When MoCrNiIr (Pmmm) is calculated with DFT-r2SCAN, the mean Bader charge on molybdenum atoms is 0.65 e, the mean Bader charge on chromium atoms is 0.77 e, the mean Bader charge on nickel atoms is -0.27 e and the mean Bader charge on iridium atoms is -1.15 e.
We ran r²SCAN+U on F5 Fe1 Sc1 (#14) and found that its mean Bader charge on iron atoms is 1.62 e, its mean Bader charge on scandium atoms is 2.27 e and its mean Bader charge on fluorine atoms is -0.78 e.
We ran DFT-r2SCAN on V4SiC3 (P63/mmc) and found that its mean Bader charge on vanadium atoms is 1.43 e, its mean Bader charge on silicon atoms is -0.76 e and its mean Bader charge on carbon atoms is -1.65 e.
We ran DFT-r2SCAN on Ba2 Ce1 O6 Pb1 (#14) and found that its mean Bader charge on barium atoms is 1.59 e, its mean Bader charge on lead atoms is 2.10 e, its mean Bader charge on cerium atoms is 2.31 e and its mean Bader charge on oxygen atoms is -1.27 e.